Computed values

| Compound | Functional | Remark | Inter-site standard deviation of the occupied defect-state Kohn-Sham eigenvalue, charge -1 [eV] |
|---|---|---|---|
| an O vacancy holding one H in amorphous InGaZnO4 of low density (4.75 g/cm³) | HSE06 | a learned potential made the glass; not checked against measurements; leaves out levels buried in the valence band; some of its traps are shallow in r2SCAN, and may ionise in a larger cell | 0.42 |